Simulation summary

At the DFT-HSE06 level, La2AuCuGe2 (No. 187) shows a density of states within about 0.2 eV of the Fermi level of 0.256 states/eV per atom, a shear modulus (Hill average) of 49.94 GPa, a Young's modulus (Hill average) of 124.8 GPa, an elastic constant C11 of 175.5 GPa, an elastic constant C12 of 59.53 GPa and an elastic constant C13 of 48.28 GPa.